First-principles data

| crystal | symmetry | case | theory | result |
|---|---|---|---|---|
| BeS₀.₃₆₉Se₀.₆₃₁ | F4̄3m | disordered solid solution | r2SCAN | enthalpy of formation -1.03 eV atom⁻¹ |
| AgCd₂InSe₄ | I4̄2m | Sr-on-Ag substitution, in the growth limit that most favours this defect | r2SCAN+rVV10 with HSE06 band edges | energy of formation for net charge +1 with the electron chemical potential at the VBM 0.42 eV; energy of formation for net charge 0 with the electron chemical potential at the VBM 1.60 eV |